Calculated properties

AuSb [R-3m], (11-20) surface, 4.1 Å film; r²SCAN; average DOS within approximately ±0.2 eV of the Fermi level: 0.283 states/eV per atom
Ba2TiSe4 [I4/mmm, No. 139], (100)-oriented surface, 7.4 Å slab; r²SCAN+SOC (remark: doubtful: it includes the strain energy of another functional's geometry); specific surface energy: 0.49 J/m^2
Mn2Ga5 [P4/mbm, No. 127], Cr_Mn defect, sublattice concentration 1/12; GGA-PBEsol; substitution energy: 0.29 eV
Sc2TiSnN [P4/mmm], La substituting for Sc, 1 in 12; r²SCAN; average DOS within approximately ±0.4 eV of the Fermi level: 0.800 states/eV per atom